With PBEsol, we obtain for ZrNbW4Cr2N4 (I4mm) (+2.4% uniaxial strain along [001], other dimensions held) (remark: doubtful) an energy difference ΔE with respect to the unstrained lattice of 10.44 meV atom⁻¹.
With rigid-ion Morse (force field), we obtain for GeSi2O6 (C222) (+1.6% biaxial strain in the (001) plane) an energy difference ΔE with respect to the unstrained lattice of 3.064 meV atom⁻¹ and a ⟨σ∥⟩ (tension positive) of 2.049 GPa.
Calculations on LaYTa2O8 (P2) (+1.2% shear strain between [010] and [001]) with r²SCAN yield an energy difference ΔE with respect to the unstrained lattice of 0.397 meV atom⁻¹ and a shear stress of 0.778 GPa.
With GFN1-xTB (tight binding), we obtain for Sn3Ge2Si7 (Cm) (+2.4% uniaxial strain along [001]) an energy difference ΔE with respect to the unstrained lattice of 2.707 meV atom⁻¹ and a longitudinal stress in uniaxial tension (+) or compression (−) of 1.305 GPa.
Calculations on Co5Cu (P2/m) (+3% biaxial strain in the (010) plane) with MEAM (force field) yield an energy difference ΔE with respect to the unstrained lattice of 17.44 meV atom⁻¹ and a ⟨σ∥⟩ (tension positive) of 8.595 GPa.
With PET-MAD-S 1.6 (machine-learned potential), we obtain for PtAu5 (P-62m) (-2% uniaxial strain along [1-100]) an energy difference ΔE with respect to the unstrained lattice of 2.274 meV atom⁻¹ and a longitudinal stress in uniaxial tension (+) or compression (−) of -2.098 GPa.
Calculations on V2MoGe2 (P4/mbm) (+2% biaxial strain in the (110) plane, other dimensions held) with SevenNet-l3i5 (machine-learned potential) (remark: doubtful: it relaxed to a cell whose proportions differ from the given one's by over 8%) yield an energy difference ΔE with respect to the unstrained lattice of 14.30 meV atom⁻¹ and a ⟨σ∥⟩ (tension positive) of 7.452 GPa.
With r2SCAN+rVV10, we obtain for ZrTiSSe3 (Pm) (+1% uniaxial strain along [001]) an energy difference ΔE with respect to the unstrained lattice of 0.751 meV atom⁻¹ and a longitudinal stress in uniaxial tension (+) or compression (−) of 1.163 GPa.
With PBEsol, we obtain for Ir6LiAl5 (Cmmm) (+1.5% uniaxial strain along [001]) (remark: doubtful) an energy difference ΔE with respect to the unstrained lattice of 2.858 meV atom⁻¹.
Calculations on 1T-PtS2 (+1% biaxial strain in the (10-10) plane) with LDA yield an energy difference ΔE with respect to the unstrained lattice of 1.488 meV atom⁻¹ and a ⟨σ∥⟩ (tension positive) of 1.418 GPa.
With PET-OMat-S (machine-learned potential), we obtain for UCoAl (P-62m) (+1.5% biaxial strain in the (0001) plane) an energy difference ΔE with respect to the unstrained lattice of 2.936 meV atom⁻¹ and a ⟨σ∥⟩ (tension positive) of 1.828 GPa.
With PET-OMat-S (machine-learned potential), we obtain for GdYP2 (R-3m) (+2.4% biaxial strain in the (0001) plane, other dimensions held) an energy difference ΔE with respect to the unstrained lattice of 14.89 meV atom⁻¹ and a ⟨σ∥⟩ (tension positive) of 4.104 GPa.
With SevenNet-0 (machine-learned potential), we obtain for RhCo3Ni2Ga6 (I4/mmm) (+1.5% biaxial strain in the (110) plane) an energy difference ΔE with respect to the unstrained lattice of 1.483 meV atom⁻¹ and a ⟨σ∥⟩ (tension positive) of 1.288 GPa.
Calculations on K2TeBrCl5 (I4mm) (+1.2% uniaxial strain along [100]) with r²SCAN yield an energy difference ΔE with respect to the unstrained lattice of 0.238 meV atom⁻¹ and a longitudinal stress in uniaxial tension (+) or compression (−) of 0.209 GPa.
With r²SCAN, we obtain for a sheet of FeCoPI (+1% biaxial strain in its plane) (remark: doubtful) an energy difference ΔE with respect to the unstrained lattice of 2.131 meV atom⁻¹ and an avg. in-plane σ2D (tension > 0) of 1.016 N/m.
With MACE-MPA-0 (machine-learned potential), we obtain for V2Ru4ZnSi (P4/nmm) (+4.5% biaxial strain in the (100) plane, other dimensions held) an energy difference ΔE with respect to the unstrained lattice of 81.94 meV atom⁻¹ and a ⟨σ∥⟩ (tension positive) of 18.80 GPa.
Calculations on Co2Sn3 (P-4c2) (+2% biaxial strain in the (001) plane, other dimensions held) with MACE-MPA-0 (machine-learned potential) yield an energy difference ΔE with respect to the unstrained lattice of 10.88 meV atom⁻¹ and a ⟨σ∥⟩ (tension positive) of 4.554 GPa.
Calculations on Sc3YN2 (P63/mmc) (+2.4% biaxial strain in the (0001) plane, other dimensions held) with PET-MAD-S 1.6 (machine-learned potential) yield an energy difference ΔE with respect to the unstrained lattice of 14.51 meV atom⁻¹ and a ⟨σ∥⟩ (tension positive) of 5.550 GPa.
Calculations on Sr2Au2PAs (P-6m2) (+2.4% uniaxial strain along [11-20], other dimensions held) with r²SCAN yield an energy difference ΔE with respect to the unstrained lattice of 6.199 meV atom⁻¹ and a longitudinal stress in uniaxial tension (+) or compression (−) of 3.438 GPa.
Calculations on In8NAs7 (R3) (+3% shear strain between [1-100] and [0001]) with PBEsol yield an energy difference ΔE with respect to the unstrained lattice of 1.693 meV atom⁻¹ and a shear stress of 0.752 GPa.
With MACE-MPA-0 (machine-learned potential), we obtain for SnS2 (Fd-3m) (+2.4% shear strain between [001] and [110]) an energy difference ΔE with respect to the unstrained lattice of 1.453 meV atom⁻¹ and a shear stress of 0.814 GPa.
With r²SCAN, we obtain for Hg2Cd3S4Te (R3m) (+0.75% biaxial strain in the (10-10) plane) an energy difference ΔE with respect to the unstrained lattice of 0.452 meV atom⁻¹ and a ⟨σ∥⟩ (tension positive) of 0.478 GPa.
Calculations on Cs4IrS4 (C2/m) (+3% uniaxial strain along [100]) with PET-OMat-S+D3(BJ) (machine-learned potential) (remark: not the ground state) yield an energy difference ΔE with respect to the unstrained lattice of 1.871 meV atom⁻¹ and a longitudinal stress in uniaxial tension (+) or compression (−) of 0.520 GPa.
Calculations on Nb3Au2 (I4/mmm) (+1% biaxial strain in the (001) plane, other dimensions held) with PET-OMAD-S (machine-learned potential) yield an energy difference ΔE with respect to the unstrained lattice of 4.060 meV atom⁻¹ and a ⟨σ∥⟩ (tension positive) of 3.679 GPa.